Q: What does DFT (r2SCAN) give for Zr<sub>5</sub>CP<sub>3</sub> [P6<sub>3</sub>/mcm]?
A: The interband ε2 (3 eV) is 15 and the interband ε2 (5 eV) is 11.

Q: What does DFT (r2SCAN) give for Zr<sub>2</sub>Ir<sub>12</sub>Si<sub>7</sub> [P-3]?
A: The interband ε2 (0.5 eV) is 31, the interband ε2 (0.75 eV) is 36, the interband ε2 (1 eV) is 33, the interband ε2 (1.25 eV) is 29, the interband ε2 (1.5 eV) is 28 and the interband ε2 (2 eV) is 25.

Q: What does DFT (r2SCAN) give for Ca<sub>2</sub>AgZn<sub>6</sub> [Fm-3m]?
A: The interband ε2 (3 eV) is 4.7 and the interband ε2 (5 eV) is 5.1.

Task: estimate the DFT (r2SCAN) result for LaRhPdGa2 [P4/nmm].
Answer: interband ε2 (3 eV) 11 and interband ε2 (5 eV) 6.1

Q: What does DFT (r2SCAN) give for Zn3In2Ga4 [Fmmm]?
A: The interband ε2 (0.5 eV) is 197, the interband ε2 (0.75 eV) is 149, the interband ε2 (1 eV) is 97, the interband ε2 (1.25 eV) is 66, the interband ε2 (1.5 eV) is 41 and the interband ε2 (2 eV) is 22.

Q: What does DFT (r2SCAN) give for Ti<sub>2</sub>CBi [R-3m]?
A: The interband ε2 (3 eV) is 13 and the interband ε2 (5 eV) is 13.

Task: estimate the DFT (r2SCAN) result for YNiGaAl<sub>3</sub> [Cmcm].
Answer: interband ε2 (3 eV) 18 and interband ε2 (5 eV) 8.2

Task: estimate the DFT (r2SCAN) result for Ca<sub>2</sub>Hg [Pnma].
Answer: interband ε2 (0.5 eV) 58, interband ε2 (0.75 eV) 38, interband ε2 (1 eV) 26, interband ε2 (1.25 eV) 26, interband ε2 (1.5 eV) 19 and interband ε2 (2 eV) 11